DFT results

Task: estimate the r2SCAN + transition-state theory with r2SCAN vibrations result for Rh2Si (space group Pnma) (Si-rich by 0.2 at.%) (remark: this method missed its lab check on diffusion in compounds; a lower path may exist).
Answer: Arrhenius activation energy at 300 °C of the net-transport (not tracer) diffusivity of Rh (along b) 1.42 eV, log10 of the net-transport (not tracer) diffusivity of Rh in cm²/s at 100 °C (along b) -22.3, log10 of the net-transport (not tracer) diffusivity of Rh in cm²/s at 300 °C (along b) -15.7, log10 of the net-transport (not tracer) diffusivity of Rh in cm²/s at 400 °C (along b) -13.8, prefactor of the net-transport (not tracer) diffusivity of Rh (along b) 0.0007 cm²/s and activation volume of the net-transport (not tracer) diffusivity of Rh (along b) 0.75 atomic volumes

Task: estimate the RPBE + transition-state theory with r2SCAN vibrations result for RhAl (rhodium aluminide) (space group Pm-3m) (ideal stoichiometry) (remark: the same calculation in r2SCAN missed its lab check on diffusion in compounds; a lower path may exist).
Answer: Arrhenius activation energy at 300 °C of the net-transport (not tracer) diffusivity of Rh 3.51 eV, log10 of the net-transport (not tracer) diffusivity of Rh in cm²/s at 100 °C -49.6, log10 of the net-transport (not tracer) diffusivity of Rh in cm²/s at 300 °C -33.1 and log10 of the net-transport (not tracer) diffusivity of Rh in cm²/s at 400 °C -28.5

Q: What does PBEsol + transition-state theory with r2SCAN vibrations give for RhSi (rhodium monosilicide) (space group Pnma) (Si-rich by 0.2 at.%) (remark: the same calculation in r2SCAN missed its lab check on diffusion in compounds; a lower path may exist)?
A: The Arrhenius activation energy at 300 °C of the net-transport (not tracer) diffusivity of Rh (along b) is 2.93 eV, the log10 of the net-transport (not tracer) diffusivity of Rh in cm²/s at 100 °C (along b) is -44.0, the log10 of the net-transport (not tracer) diffusivity of Rh in cm²/s at 300 °C (along b) is -30.2 and the log10 of the net-transport (not tracer) diffusivity of Rh in cm²/s at 400 °C (along b) is -26.4.